[r²SCAN] orthorhombic Sc3Sb2 (scandium antimonide) (Pnma): modulus of the Sc atomic spin moment with SO coupling = 0.19 μ_B, net spin moment μ_S from a spin-orbit calculation = 0.93 μB per formula unit
[r²SCAN] TaMn4Zn (F-43m): modulus of the Mn atomic spin moment with SO coupling = 2.39 μ_B
[r²SCAN] tetragonal Ti-Cr-Bi compound Ti4CrBi2 (I4/mcm): modulus of the Ti atomic spin moment with SO coupling = 0.28 μ_B, modulus of the Cr atomic spin moment with SO coupling = 1.17 μ_B, net spin moment μ_S from a spin-orbit calculation = 0.27 μB per formula unit
[r2SCAN+U+rVV10] monoclinic KCuPuBr6 (potassium copper plutonium bromide) (C2/c): modulus of the Cu atomic spin moment with SO coupling = 0.09 μ_B, modulus of the Pu atomic spin moment with SO coupling = 3.94 μ_B, net spin moment μ_S from a spin-orbit calculation = 3.86 μB per formula unit
[r2SCAN+rVV10] TlUH2Cl8 (P-1): modulus of the U atomic spin moment with SO coupling = 1.00 μ_B, net spin moment μ_S from a spin-orbit calculation = 0.93 μB per formula unit
[r2SCAN+rVV10] monoclinic Na2PuGeSe4 (P2/m): modulus of the Pu atomic spin moment with SO coupling = 4.01 μ_B
[r²SCAN] monoclinic PbCu2(TeO3)2Cl2 (P21): modulus of the Cu atomic spin moment with SO coupling = 0.64 μ_B
[r2SCAN+U] cubic Fr2PuI6 (francium plutonium iodide) (Fm-3m): modulus of the Pu atomic spin moment with SO coupling = 4.13 μ_B
[r2SCAN+rVV10] rhombohedral GdHI (R-3m): modulus of the Gd atomic spin moment with SO coupling = 6.88 μ_B
[r2SCAN+rVV10] rhombohedral TlZn2NpBr8 (thallium zinc neptunium bromide) (R-3): modulus of the Np atomic spin moment with SO coupling = 3.63 μ_B, net spin moment μ_S from a spin-orbit calculation = 3.88 μB per formula unit
[r²SCAN] Ni4IrPt4 (I4/mmm): modulus of the Ni atomic spin moment with SO coupling = 0.92 μ_B, modulus of the Ir atomic spin moment with SO coupling = 0.88 μ_B, modulus of the Pt atomic spin moment with SO coupling = 0.34 μ_B, net spin moment μ_S from a spin-orbit calculation = 5.62 μB per formula unit
[r²SCAN] orthorhombic W3CrB4 (tungsten chromium boride) (Amm2): modulus of the Cr atomic spin moment with SO coupling = 1.83 μ_B, net spin moment μ_S from a spin-orbit calculation = 1.86 μB per formula unit
[r²SCAN] trigonal Ti-Fe-Pt compound Ti3Fe8Pt (P3m1): modulus of the Pt atomic spin moment with SO coupling = 0.35 μ_B, net spin moment μ_S from a spin-orbit calculation = 16.16 μB per formula unit
[r²SCAN] tetragonal Sc5Ge2Bi (I4/mcm): modulus of the Sc atomic spin moment with SO coupling = 0.23 μ_B, net spin moment μ_S from a spin-orbit calculation = 2.05 μB per formula unit
[r2SCAN+U] triclinic YbMn(PO4)2 (P-1): modulus of the Yb atomic spin moment with SO coupling = 0.84 μ_B, modulus of the Mn atomic spin moment with SO coupling = 3.30 μ_B
[r2SCAN+rVV10] Ni2FeTe6 (C2/m): modulus of the Fe atomic spin moment with SO coupling = 1.71 μ_B
[r2SCAN+U] monoclinic Ba3CrHf2O9 (barium chromium hafnium oxide) (C2/m): modulus of the Cr atomic spin moment with SO coupling = 1.72 μ_B
[r²SCAN] EuCuSb (P63/mmc): modulus of the Eu atomic spin moment with SO coupling = 6.83 μ_B, net spin moment μ_S from a spin-orbit calculation = 6.99 μB per formula unit
[r²SCAN] MnRuPtAl (F-43m): modulus of the Mn atomic spin moment with SO coupling = 3.79 μ_B
[r²SCAN] tetragonal Fe-Au compound FeAu4 (I4/m): modulus of the Fe atomic spin moment with SO coupling = 3.38 μ_B
[r²SCAN] tetragonal La2MnIr3As4 (lanthanum manganese iridium arsenide) (P-4m2): modulus of the Mn atomic spin moment with SO coupling = 3.79 μ_B
[r²SCAN] tetragonal Ca-Y-Ir-Ag compound CaYIrAg (P4mm): modulus of the Ir atomic spin moment with SO coupling = 0.18 μ_B, net spin moment μ_S from a spin-orbit calculation = 0.15 μB per formula unit
[r²SCAN] orthorhombic LaFeHf2N4 (lanthanum iron hafnium nitride) (Cmcm): modulus of the Fe atomic spin moment with SO coupling = 2.16 μ_B
[r2SCAN+U] orthorhombic Pu2F5 (plutonium fluoride) (Ibam): modulus of the Pu atomic spin moment with SO coupling = 4.74 μ_B